Computed values

* W (Im-3m), step along [0-11] (that of faces tilted towards (100)) on the (211) surface, unreconstructed, one layer high, from the vicinal (311) surface with terraces 7.3 Å wide: GGA-PBEsol reduction in step energy per period due to relaxation 58 meV, number of missing neighbors within 3.28 Å per step period, in excess of those of the terraces 0.67, period along the step edge 4.46 angstrom, step height 1.29 angstrom